Computed values

Calculations on an O atom (bonded to 2 In, 1 Ga and 1 Zn; 3.08 Å from the defect) at an O vacancy (charge +2; the missing O was bonded to 1 Ga and 3 Zn; nearest metals Zn at 2.1 Å, Zn at 2.6 Å, Zn at 2.7 Å, Ga at 2.9 Å and In at 3.5 Å) in amorphous InGaZnO4 with r2SCAN meta-GGA (remark: not checked against measurements; a learned potential made the glass; without the cell's charged background, about 0.2 eV higher per unit of positive charge; with the core hole its sign may differ) yield a ΔEB(O 1s, initial state) with respect to the pristine-film O average of -0.22 eV and an initial-state O 1s core-level shift (CLS) from the same atom's binding energy in the pristine structure of 0.11 eV.